Computed values

[transition-state theory on HSE06-D3(BJ)//r²SCAN+rVV10 with a CCSD(T) cluster correction] (110)-oriented silicon in which every top surface atom carries one H atom, etch step (*Si)(*SiH)2SiH + MeOH(g) → (*Si)(*SiH)2Si(OCH3) + H2(g) (MeOH replacing H), 1.25 nm² cell (remark: r2SCAN+rVV10 missed its lab check on barriers): decadic logarithm of the barrier-crossing frequency per vacant site in s⁻¹ from the gas at 1 Torr and 25 °C = -23.4, decadic logarithm of the barrier-crossing frequency per vacant site in s⁻¹ from the gas at 1 Torr and 250 °C = -12.6, decadic logarithm of the barrier-crossing frequency per vacant site in s⁻¹ from the gas at 1 Torr and 600 °C = -6.6, common logarithm of the rate coefficient in s⁻¹ for crossing the barrier from the adsorbed state at 25 °C = -16.3, common logarithm of the rate coefficient in s⁻¹ for crossing the barrier from the adsorbed state at 250 °C = -4.4
[harmonic transition-state theory on RPBE//rev-vdW-DF2] reaction RuCp2* + O* → Ru(cyclo[CCHCHCHCH])(Cp)* + OH* on Ru(0001) precovered with 10.1 O per nm², 1.59 nm² cell (remark: includes a transfer of charge that depends on the cell, and is probably overstated; may be too fast, as any rise to the separated fragments isn't counted): log10 of the forward rate constant in s⁻¹ at 200 °C, per site at unit coverages = -12.9, log10 of the forward rate constant in s⁻¹ at 300 °C, per site at unit coverages = -8.6, log10 of the forward rate constant in s⁻¹ at 400 °C, per site at unit coverages = -5.6
[RPBE + transition-state theory with r²SCAN vibrations] Al8Mo3 (No. 12), Al–vacancy pair on the Mo sublattice, cell with β = 101° (remark: the same calculation in r2SCAN missed its lab check on diffusion in compounds; a lower path may exist; uses lower magnetic states in which it wasn't relaxed): log10(D_defect,b / cm² s⁻¹) at 300 °C = -33.6
[r²SCAN+rVV10] NaTaO3 perovskite, (001) film at -2% biaxial strain, space group Pnma (remark: not checked against measurements): average Na–ligand bond length = 2.455 angstrom, min. Na bond length = 2.315 angstrom, effective CN of Na atoms = 7.2, maximum displacement d_max of Na from its ideal site = 0.16 angstrom, average Ta–ligand bond length = 1.969 angstrom, min. Ta bond length = 1.959 angstrom
[rev-vdW-DF2 on r²SCAN+rVV10 geometries] hydrogen-free a-SiOC containing 9 at.% carbon (Si42C10O64 cell), reaction Si-O + H2 → Si-H + H-O of one molecule with one Si-O bond, at one 1.68 Å bond picked for a low product, with the attacked Si bonded to 3 O and 1 C, and the leaving O to 2 Si at an angle of 125° to the bond (remark: the same calculation in r2SCAN+rVV10 missed its lab check on reaction energies; the glass is a bond-switching model): energy change on reaction, starting from the free gas and the gas-free glass (negative when favoured) = -0.16 eV
[HSE06 on r²SCAN geometries] amorphous In-Ga oxide (In:Ga = 1:2), O atom (bonded to 3 In and 1 Ga at 1.82 to 2.49 Å), defect-free, quenched sample 1 (remark: such values missed their lab check; a learned potential made the glass): ¹⁷O quadrupole coupling C_Q (eQV_zz/h) = -1.55 MHz
[rev-vdW-DF2] loss of one H atom from adsorbed HCO to the Ir(111) surface, leaving CO* and H* (remark: not checked against measurements): reaction energy for separately adsorbed reactants and products = -1.07 eV
[ωB97M-V with measured sublimation enthalpies and rev-vdW-DF2's formation energy of the solid] reaction Ti(N(CH3)2)2Cl2(g) + 7 AlH3(N(CH3)3)(g) → Al3Ti(s) + 2 AlH2(N(CH3)2)(g) + 2 AlH2Cl(g) + 7 N(CH3)3(g) + 13/2 H2(g) (remark: this method missed its lab check): reaction enthalpy at 298 K = 2.49 eV